{"compound": "oxygen vacancy in amorphous Ga–Zn–O (Ga:Zn = 2:1)", "system": "168-atom sample no. 7", "method": "DD-PBE0 + transition-state theory with r2SCAN prefactors", "remark": "a learned potential made the glass; not checked against measurements; corrected for the glass's own relaxation", "log10 of the diffusion pre-exponential factor D0 in cm²/s, charge state +2, 100 to 400 °C": -1.3}
{"compound": "low quartz (silica)", "system": "complex formed by a Mg-for-Si substitution and the O vacancy, net spin 0 μB at charge 0 and 1 μB at charge -1, in a metastable form at charge 0", "method": "DFT (r2SCAN)", "remark": "it has rearranged away from the named sites; such energies were too low in their lab check", "classical (Franck-Condon) emission energy for radiative electron capture at charge 0 [eV]": 0.49, "Franck-Condon photoionization energy for electron release from charge -1 [eV]": 5.47, "Eem^vert (h⁺ capture, initial q = -1) [eV]": 1.14, "Franck-Condon photoionization energy for hole release from charge 0 [eV]": 6.12}
{"compound": "monoclinic Al7BN8", "space_group": "Cm", "system": "Si interstitial, an ordered alloy, with the pure elements as reservoirs", "method": "rev-vdW-DF2 with HSE06 band edges", "remark": "a lower state may be missing; not checked against measurements", "formation energy with the Fermi level at midgap [eV]": 2.40, "equilibrium charge state for a mid-gap Fermi level [e]": 2}
{"compound": "the reaction MoF6* → MoF5* + F* on Mo(110) precovered with 3.6 CH3 per nm²", "system": "1.12 nm² cell", "method": "r2SCAN+rVV10//rev-vdW-DF2", "remark": "the same calculation in rev-vdW-DF2 missed its lab check on clean surfaces' barriers; the saddle is mainly another motion than the bond's breaking; the clean surface's value is doubtful; further bonds break past the saddle", "ΔEa,app (covered − clean), with gas-phase reference states [eV]": -0.25}
{"compound": "clean (110) surface of InP", "system": "O atom (bonded to H and O, and to In of the surface) of intact adsorbed H2O2, coverage 0.68 per nm²", "method": "r2SCAN+rVV10", "remark": "at best metastable, as a reacted form is lower", "bonded O–H distance [Å]": 0.99, "bond distance R(O–O) [Å]": 1.44, "oxygen–indium bond distance to the surface [Å]": 2.36, "perpendicular height above the outermost heavy atom of the adsorbate-free substrate [Å]": 1.1}
{"compound": "wurtzite aluminum nitride", "space_group": "P63mc", "system": "Ru-for-Al substitution, charge -2, spin 3/2, about C3v symmetry, nucleus: N with 4 Al at 1.88 to 1.90 Å, 3.35 Å from the atom with the most spin", "method": "hybrid DFT (HSE06)", "integrated p spin density inside the atomic PAW sphere [electrons]": 0.006}
{"compound": "IM2 (aqueous Hf–O cleavage by HF2⁻, Hf(OH)3-OHf(OH)3 cluster model of HfO2)", "system": "6 further explicit waters, etchant at 1 mol/L, a path on which the metal first binds the new group; at this point: with the bond whole and a new group other than water on the metal", "method": "ωB97M-V/SMD//B3LYP-D4", "Hf-O Wiberg bond order (bond to the leaving group)": 0.49, "partial charge on the central Hf from IAO population analysis [e]": 1.79, "charge of the departing O atom in the intrinsic atomic orbital basis [e]": -0.81}
{"compound": "Hf_Se point defect in suspended monolayer 2H-MoSe2", "method": "rev-vdW-DF2", "remark": "not checked against measurements", "E_form (neutral) w.r.t. hcp Hf and solid Se [eV]": 2.51}
{"compound": "the reaction CHCNH2* → CHCNH* + H* on Al/Cu-terminated θ-CuAl2(101)", "method": "rev-vdW-DF2", "remark": "not checked against measurements", "ΔE_rxn (species adsorbed separately) [eV]": 0.17}
{"compound": "amorphous mixed oxide of indium, gallium and zinc in the atomic proportions 1:3:6", "system": "O atom (bonded to 1 Ga and 2 Zn; to 1 In, 1 Ga and 1 Zn without the defect; 1.70 Å from the defect) at an O vacancy (charge +2; the missing O was bonded to 1 Ga and 3 Zn; nearest metals Zn at 2.0 Å, Zn at 2.1 Å, Zn at 2.1 Å, Ga at 2.5 Å and Zn at 3.2 Å)", "method": "LAK on r2SCAN geometries", "remark": "such values missed their lab check; a learned potential made the glass", "¹⁷O quadrupolar coupling constant C_Q [MHz]": -5.06}
{"compound": "amorphous Ga-Zn oxide (Ga:Zn = 1:1)", "system": "O atom (neighbours Ga at 1.81 Å (which has 4 O), Zn at 1.91 Å (4 O), Zn at 1.91 Å (4 O)), defect-free, quenched sample 6, 1 eV broadening, energy scale calibrated to ZnO's measured peak", "method": "LAK with a full core hole on r2SCAN geometries", "remark": "such values missed their lab check; a learned potential made the glass", "O K-edge XANES onset energy at σ = 0.25 Mb [eV]": 532.01, "centre of gravity of the oxygen K-edge X-ray absorption spectrum over 528–548 eV [eV]": 538.69, "O K-edge XAS peak position (1st of 4 peaks) [eV]": 533.6, "position of the 2nd of 4 oxygen K-edge absorption peaks [eV]": 536.8, "E_peak (O K-edge absorption, peak 3 of 4) [eV]": 538.7, "energy of the 4th of 4 peaks in the oxygen K-edge X-ray absorption spectrum [eV]": 544.8}
{"compound": "alpha-molybdenum ditelluride", "system": "Ca-for-Mo substitution", "method": "hybrid DFT (HSE06)", "ZPL (h⁺ capture at q = -2) [eV]": 0.81, "Franck-Condon shift dFC for capture of a hole by a center of charge -2 [eV]": 0.04, "PL peak position for radiative hole capture by the -2 charge state [eV]": 0.77, "luminescence band width at room temperature for capture of a hole by the defect with charge -2 [eV]": 0.11}
{"compound": "interstitial H near the interface of SiO2 on Si0.5Ge0.5(001) strained to Si", "system": "1.1 Å into the amorphous SiO2 from interface 2, bonded to 2 Si at charge +1, bonded to 1 Si at charge -1", "method": "hybrid DFT (HSE06)", "remark": "one site in one model; its rebonding leaves an atom further out short of a bond; this method missed its lab check", "isotropic part of the 73Ge hyperfine tensor at the atom with the largest spin, charge state 0 [MHz]": -97.4}
{"compound": "amorphous In-Zn oxide (In:Zn = 1:2)", "system": "Zn atom (bonded to 4 O; 3.08 Å from the defect) at an O vacancy (charge +2; the missing O was bonded to 2 In and 2 Zn; nearest metals Zn at 2.2 Å, Zn at 2.7 Å, In at 2.8 Å, In at 3.0 Å and Zn at 3.1 Å)", "method": "LAK on r2SCAN geometries", "remark": "such values missed their lab check; a learned potential made the glass", "C_Q (e²qQ/h) of ⁶⁷Zn [MHz]": -17.2}
{"compound": "GaN(1-100)–SiO2 interface structure", "system": "O atom (bonded to 1 H at 0.97 Å, 1 Si at 1.71 Å and 1 Ga at 2.00 Å; 1.7 Å from the defect's centre; 0.9 Å into the amorphous SiO2 from the interface) at a Ga dangling bond (backed by three N) with added H (charge +2; 0.3 Å into the amorphous SiO2 from the interface) in a stack", "method": "PBEsol ΔSCF on HSE06 geometries", "remark": "atoms' shifts narrowly missed their lab check; one small model of the interface; the passivant doesn't stay bonded at the defect; a bond of the stack has broken; the defect has rebonded away from its first site", "ΔBE(O 1s) vs. the interior mean of defect-free amorphous SiO2 [eV]": 2.84, "initial-state component of the O 1s binding-energy shift, referenced to the average peak position inside the pristine a-SiO2 [eV]": 3.44, "final-state relaxation component of the oxygen 1s photoemission shift from the average line inside the amorphous SiO2 before the defect is introduced [eV]": -0.60}
{"compound": "hydroxylated monoclinic ZrO2(-111), with 4.5 bridging OH per nm²", "system": "surface O atom (bonded to H, and to C of the adsorbate; 1.3 Å above the adsorbate-free surface's top heavy atom) beside reacted CF2 (split into CHFO (with OH from the slab, on Zr) and F (on Zr)), coverage 0.75 per nm²", "method": "r2SCAN+rVV10", "remark": "other products may be lower", "bonded O–H distance [Å]": 0.98, "O(surface)-C(adsorbate) bond distance [Å]": 1.28}